crystal & symmetry & system & theory & result \\
\hline
YAu & Pm-3m & on the lattice of YCu & PBE & density of states within about 0.2 eV of the Fermi level 0.622 states/eV per atom; mean Fermi velocity 6.150 10⁵ m/s \\
B27 TiSi & - & - & LDA & density of states within about 0.2 eV of the Fermi level 0.303 states/eV per atom \\